Computed values

[r²SCAN] Ga2Ge7 (Pmma): net magnetic moment μ = 0.00 μB/atom
[r²SCAN] Tl₄O(CO₃) (P2₁): net magnetic moment μ = 0.00 μB/atom
[r2SCAN+rVV10] HfO(NO₃)₂ (Pnma): net magnetic moment μ = 0.00 μB/atom
[r2SCAN+rVV10] Gd₂SnO₅ (Pbam): net magnetic moment μ = 0.00 μB/atom
[r²SCAN] Cu₂ScAlO₄ (C2/c): net magnetic moment μ = 0.00 μB/atom
[r²SCAN] Ga4Ge3 (I4/mmm): net magnetic moment μ = 0.00 μB/atom
[r²SCAN] BaMn₂OSe₂ (P4/mmm): net magnetic moment μ = 0.00 μB/atom
[r²SCAN] AgNbN2 (R-3m): net magnetic moment μ = 0.00 μB/atom
[r²SCAN] InTa₃N₆ (Pna2₁): net magnetic moment μ = 0.00 μB/atom
[r²SCAN] MgCo (P4/mmm): net magnetic moment μ = 0.90 μB/atom
[r2SCAN+rVV10] BiCuVO₆ (P3̄1m) (remark: the magnetic order is undecided): net magnetic moment μ = 0.11 μB/atom
[r²SCAN] CsBaAs (F4̄3m): net magnetic moment μ = 0.00 μB/atom
[r2SCAN+rVV10] ScAl₄Bi₄ (P2/m): net magnetic moment μ = 0.00 μB/atom
[r²SCAN] RbAu (Cmcm): net magnetic moment μ = 0.00 μB/atom
[r²SCAN] Sc₄CoPd₃Sb₄ (P4̄3m) (remark: the magnetic order is undecided): net magnetic moment μ = 0.03 μB/atom
[r²SCAN] BiSbCl₈ (Pnma): net magnetic moment μ = 0.00 μB/atom
[r2SCAN+rVV10] BaCrSb (P4/nmm): net magnetic moment μ = 0.00 μB/atom
[r2SCAN+U] Au₂RuO₆ (P4̄n2): net magnetic moment μ = 0.00 μB/atom
[r²SCAN] Zn₂Ga₂O₅ (C2/m): net magnetic moment μ = 0.00 μB/atom
[r²SCAN] CuWO₃ (Cmmm): net magnetic moment μ = 0.00 μB/atom
[r2SCAN+rVV10] Cu2RuS3 (P1): net magnetic moment μ = 0.00 μB/atom
[r²SCAN] V₇Mn₈Si (Pm3̄m): net magnetic moment μ = 0.33 μB/atom
[r²SCAN] Mn₃Co₂Ge₅ (P3m1) (remark: the magnetic order is undecided): net magnetic moment μ = 1.08 μB/atom
[r²SCAN] Li₂MgCdHfO₅ (Cm): net magnetic moment μ = 0.00 μB/atom